Simulation summary

## ScIn2GaO6 [R3], neutral Ga vacancy, 40-atom cell
DFT-PBE results
total magnetization of the cell: 3 Bohr magnetons
maximum local spin moment: 0.360 Bohr magnetons

## periclase (magnesia), neutral Mg vacancy (V$_{Mg}$), 32-atom simulation cell
PBE+D3(BJ) results
total magnetization of the cell: 2 Bohr magnetons
maximum local spin moment: 0.216 Bohr magnetons

## HfZrN$_{2}$Cl$_{2}$, neutral N vacancy (V$_{N}$) (next to 3 Hf and 1 Zr) in a sheet, 24-atom simulation cell
HSEsol results
remark: doubtful
total magnetization of the cell: 0.500 Bohr magnetons
maximum local spin moment: 0.054 Bohr magnetons

## NaLi$_{3}$H$_{4}$ [Pm$\bar{3}$m], Hg at the Na position (Hg$_{Na}$), substitution level 1/8
PBE+D3 results
total magnetization of the cell: 1 Bohr magnetons
maximum local spin moment: 0.239 Bohr magnetons

## Mg$_{4}$SnSi$_{3}$N$_{8}$ [C2], neutral Mg antisite on the Si site (Mg$_{Si}$) (site 2 of 2), 32-atom simulation cell
PBE+D3(BJ) results
total magnetization of the cell: 2 Bohr magnetons
maximum local spin moment: 0.409 Bohr magnetons

## Mg$_{2}$C$_{2}$O$_{3}$Se$_{3}$ [C2], F at the O position (F$_{O}$) (3-fold site), substitution level 1/9
DFT-PBE results
total magnetization of the cell: 1 Bohr magnetons
maximum local spin moment: 0.400 Bohr magnetons

## Ge$_{3}$Si$_{3}$N$_{8}$ [Pm], neutral Si vacancy (V$_{Si}$) (site 2 of 3), 28-atom simulation cell
DFT-PBEsol results
remark: doubtful
total magnetization of the cell: 4 Bohr magnetons

## Sc$_{3}$Al$_{2}$N$_{5}$ [C2/m], neutral Sc vacancy (V$_{Sc}$) (site 1 of 2), 30-atom simulation cell
DFT-PBEsol results
remark: doubtful
total magnetization of the cell: 0.049 Bohr magnetons
maximum local spin moment: 0.019 Bohr magnetons

## Na2MnCl4 [Pbam], neutral Na vacancy, 28-atom cell
AM05 results
total magnetization of the cell: 19 Bohr magnetons
maximum local spin moment: 4.082 Bohr magnetons

## MgZnO$_{2}$ [R$\bar{3}$m], N at the O position (N$_{O}$), substitution level 1/14
PBE+D4 results
total magnetization of the cell: 1 Bohr magnetons
maximum local spin moment: 0.324 Bohr magnetons

## NbNiSi [F$\bar{4}$3m], Mn at the Nb position (Mn$_{Nb}$), substitution level 1/8
DFT-r2SCAN results
total magnetization of the cell: 5.685 Bohr magnetons
maximum local spin moment: 3.878 Bohr magnetons

## GeSiO$_{4}$ [I$\bar{4}$], Ga at the Ge position (Ga$_{Ge}$), substitution level 1/5
DFT-PBEsol results
total magnetization of the cell: 1 Bohr magnetons
maximum local spin moment: 0.149 Bohr magnetons

## Y$_{3}$LuO$_{6}$ [R3], neutral Y vacancy (V$_{Y}$) (site 3 of 3), 30-atom simulation cell
DFT-PBE results
total magnetization of the cell: 3 Bohr magnetons
maximum local spin moment: 0.487 Bohr magnetons

## Na$_{2}$Te (disodium telluride) [Pnma], As at the Te position (As$_{Te}$), substitution level 1/8
DFT-PBE results
total magnetization of the cell: 1 Bohr magnetons
maximum local spin moment: 0.235 Bohr magnetons

## ZrTi$_{3}$O$_{8}$ [Cmmm], neutral Ti vacancy (V$_{Ti}$) (site 2 of 2), 24-atom simulation cell
DFT-r2SCAN results
total magnetization of the cell: 3.98 Bohr magnetons

## L10 NiPt, neutral Ni vacancy (V$_{Ni}$), 32-atom simulation cell
DFT-PBEsol results
remark: doubtful
total magnetization of the cell: 16.14 Bohr magnetons

## Ge$_{5}$SiN$_{8}$ [I$\bar{4}$], neutral N vacancy (V$_{N}$) (next to 2 Ge and 1 Si), 28-atom simulation cell
DFT-PBE results
remark: doubtful: the moment doesn't fit the electron count, so bands are partly filled on this k-mesh
total magnetization of the cell: 0.560 Bohr magnetons
maximum local spin moment: 0.075 Bohr magnetons

## MgCl$_{2}$ (magnesium dichloride) [P4$_{2}$/mnm], neutral Mg vacancy (V$_{Mg}$), 24-atom simulation cell, -1% equibiaxial strain parallel to (001)
DFT-PBE results
remark: doubtful: the moment doesn't fit the electron count, so bands are partly filled on this k-mesh
total magnetization of the cell: 1.804 Bohr magnetons
maximum local spin moment: 0.185 Bohr magnetons

## GeSi$_{2}$O$_{6}$ [C2], neutral Ge vacancy (V$_{Ge}$), 36-atom simulation cell
DFT-PBEsol results
total magnetization of the cell: 4 Bohr magnetons
maximum local spin moment: 0.699 Bohr magnetons

## WO$_{3}$ (tungstic oxide) [Pm$\bar{3}$m], neutral W vacancy (V$_{W}$), 32-atom simulation cell
DFT-PBEsol results
total magnetization of the cell: 6 Bohr magnetons

## SnGeSiN4 [Pm], Ga substituting for Ge (site 1 of 2), 1 in 4
revPBE+D3(BJ) results
remark: doubtful: the moment doesn't fit the electron count, so bands are partly filled on this k-mesh
total magnetization of the cell: 0.733 Bohr magnetons
maximum local spin moment: 0.353 Bohr magnetons

## InGaY$_{2}$N$_{4}$ [P$\bar{4}$2m], Zn at the In position (Zn$_{In}$), substitution level 1/4
DFT-PBE results
remark: doubtful: the moment doesn't fit the electron count, so bands are partly filled on this k-mesh
total magnetization of the cell: 0.693 Bohr magnetons
maximum local spin moment: 0.064 Bohr magnetons

## GaBAs2 [R3m], neutral Ga-on-As antisite (next to 1 B), 28-atom cell
PBE+D3(BJ) results
total magnetization of the cell: 0.001 Bohr magnetons
maximum local spin moment: 0.000 Bohr magnetons

## MgHfSi2O7 [C2], Cu substituting for Mg, 1 in 4
DFT-PBE results
total magnetization of the cell: 1 Bohr magnetons
maximum local spin moment: 0.640 Bohr magnetons